Within an estimate of Ce³⁺'s light (r2SCAN+U ΔSCF and a learned potential's force constants), CaHPO4 (space group P1) is found to have an estimated Stokes shift of Ce³⁺ of 0.22 eV and an estimated width of each of Ce³⁺'s two emission bands at 300 K of 197 meV.
Ca7TiRu16O48 (space group P31m) was studied in HSE06, where its calculated band gap equals 1.30 eV.
YZr2Ga (space group Cmcm) was studied in r2SCAN+rVV10, where its density equals 6.05 g/cm³, its energy above competing phases equals 47 meV/atom, its cohesive energy equals 5.20 eV/atom and its states at Fermi level equals 0.92 per eV per atom.
MgZnGeS4 (space group I-4) was studied in r2SCAN, where its net moment equals 0.00 μB per atom.